ThTiCo2Ge4 [Immm] by r²SCAN => crystallographic density Dx 8.69 g/cm3, E_coh 4.97 eV/atom, total DOS at the Fermi energy 0.479 per eV per atom
NaBe2As2 [#164] by r2SCAN+rVV10 => crystallographic density Dx 3.70 g/cm3, formation energy with respect to competing phases 40 meV atom⁻¹, E_coh 3.37 eV/atom, total DOS at the Fermi energy 0.26 per eV per atom
Sc3CdO [#221] by r²SCAN => crystallographic density Dx 5.04 g/cm3, formation energy with respect to competing phases -67 meV atom⁻¹, E_coh 4.72 eV/atom, total DOS at the Fermi energy 0.45 per eV per atom
TiNbSbO6 [C2] by r²SCAN => crystallographic density Dx 5.37 g/cm3, formation energy with respect to competing phases 10 meV atom⁻¹, E_coh 6.04 eV/atom
Tl3BiSnSe4 [#156] by r²SCAN => crystallographic density Dx 7.61 g/cm3, formation energy with respect to competing phases 31 meV atom⁻¹, E_coh 2.88 eV/atom, total DOS at the Fermi energy 0.01 per eV per atom
Rb2Sn(OH)6 [#148] by r2SCAN+rVV10 => crystallographic density Dx 3.93 g/cm3, formation energy with respect to competing phases -29 meV atom⁻¹, E_coh 3.90 eV/atom
Na3NbO4 [#5] by r²SCAN => crystallographic density Dx 3.11 g/cm3, E_coh 4.97 eV/atom; vs experimental value: Na3NbO4 (cubic): density = 3.83 g/cm³
Li2ZnO2 [#164] by r²SCAN => crystallographic density Dx 4.30 g/cm3, formation energy with respect to competing phases 58 meV atom⁻¹, E_coh 3.87 eV/atom
Li6B2H [#187] by PBE => crystallographic density Dx 0.85 g/cm3, formation energy with respect to competing phases 39 meV atom⁻¹, E_coh 2.84 eV/atom, total DOS at the Fermi energy 0.24 per eV per atom
MoTc2Ge [#225] by r²SCAN => crystallographic density Dx 10.50 g/cm3, formation energy with respect to competing phases 21 meV atom⁻¹, E_coh 5.60 eV/atom, total DOS at the Fermi energy 0.48 per eV per atom
K3AlF6 [#14], non-spin-polarized by r2SCAN+rVV10 => crystallographic density Dx 2.83 g/cm3, E_coh 4.66 eV/atom
NbO2(ClO2) [#7] by r2SCAN+rVV10 => crystallographic density Dx 3.68 g/cm3, formation energy with respect to competing phases 229 meV atom⁻¹, E_coh 4.78 eV/atom
HgBr [#139] by optB86b-vdW => crystallographic density Dx 7.65 g/cm3, formation energy with respect to competing phases -58 meV atom⁻¹; vs experimental value: density = 7.51 g/cm³
ScTiN [#166] by PBEsol => crystallographic density Dx 4.31 g/cm3, total DOS at the Fermi energy 0.66 per eV per atom
Li2Zr5S8 [C2/m] by r²SCAN => crystallographic density Dx 4.27 g/cm3, formation energy with respect to competing phases 49 meV atom⁻¹, E_coh 5.45 eV/atom, total DOS at the Fermi energy 0.43 per eV per atom
δ-UO3 by r²SCAN => crystallographic density Dx 6.69 g/cm3, formation energy with respect to competing phases 15 meV atom⁻¹, E_coh 6.72 eV/atom; vs experimental value: density = 6.69 g/cm³ (δ, cubic)
Ti2TaRe [#216] by r²SCAN => crystallographic density Dx 11.70 g/cm3, E_coh 6.48 eV/atom, total DOS at the Fermi energy 0.60 per eV per atom
LiBeSi [#129] by r²SCAN => crystallographic density Dx 1.80 g/cm3, formation energy with respect to competing phases 132 meV atom⁻¹, E_coh 3.36 eV/atom, total DOS at the Fermi energy 0.24 per eV per atom
double perovskite K2LiScF6 by r²SCAN => crystallographic density Dx 3.03 g/cm3, formation energy with respect to competing phases -19 meV atom⁻¹, E_coh 4.87 eV/atom
LuCoC2 [#38] by r2SCAN+rVV10 => crystallographic density Dx 9.59 g/cm3, formation energy with respect to competing phases -56 meV atom⁻¹, E_coh 6.65 eV/atom, total DOS at the Fermi energy 0.38 per eV per atom
Sr(IO3)2 [P-3] by r2SCAN+rVV10 => crystallographic density Dx 5.07 g/cm3, formation energy with respect to competing phases 45 meV atom⁻¹, E_coh 3.59 eV/atom; vs experimental value: Sr(IO3)2 (P-1): density = 5.045 g/cm³ (288 K)
Y2PBr2 [#164] by optB86b-vdW => crystallographic density Dx 4.61 g/cm3, formation energy with respect to competing phases -79 meV atom⁻¹, total DOS at the Fermi energy 0.26 per eV per atom
Sc2Sb [#129] by r²SCAN => crystallographic density Dx 5.04 g/cm3, formation energy with respect to competing phases -31 meV atom⁻¹, E_coh 4.43 eV/atom, total DOS at the Fermi energy 0.62 per eV per atom
ZnNi(CN)4 [#132] by r²SCAN => crystallographic density Dx 2.13 g/cm3, formation energy with respect to competing phases 239 meV atom⁻¹, E_coh 5.41 eV/atom
HgSnI2 [#164] by r2SCAN+rVV10 => crystallographic density Dx 5.02 g/cm3, formation energy with respect to competing phases 268 meV atom⁻¹, E_coh 1.90 eV/atom
Na2SrPb2Te4 [R-3m] by r²SCAN => crystallographic density Dx 5.65 g/cm3, formation energy with respect to competing phases 39 meV atom⁻¹, E_coh 3.09 eV/atom
NaLaGe2Se4 [#8] by r²SCAN => crystallographic density Dx 4.84 g/cm3, formation energy with respect to competing phases 69 meV atom⁻¹, E_coh 3.95 eV/atom
TlI-type AgCl [Cmcm] by r²SCAN => crystallographic density Dx 5.83 g/cm3, formation energy with respect to competing phases 30 meV atom⁻¹, E_coh 2.70 eV/atom; vs experimental value: AgCl (Fm-3m): cohesive energy = 127 kcal/mol (six-coordinate structure); AgCl (face centered cubic, Fm-3m): density = 5.56 g/cm³
KSb3O5 [P21/c] by r²SCAN => crystallographic density Dx 4.68 g/cm3, formation energy with respect to competing phases -9 meV atom⁻¹, E_coh 4.06 eV/atom; vs experimental value: density = 4.84 g/cm³
PbB2O3F2 [#157] by r2SCAN+rVV10 => crystallographic density Dx 6.40 g/cm3, E_coh 5.89 eV/atom
ZrI3 [#193] by r2SCAN+D4 => crystallographic density Dx 5.00 g/cm3, formation energy with respect to competing phases 7 meV atom⁻¹, total DOS at the Fermi energy 0.34 per eV per atom; vs experimental value: density = 5.18 g/cm³ (hexagonal)
MgAu5 [#65] by r²SCAN => crystallographic density Dx 16.07 g/cm3, formation energy with respect to competing phases 4 meV atom⁻¹, E_coh 3.41 eV/atom, total DOS at the Fermi energy 0.28 per eV per atom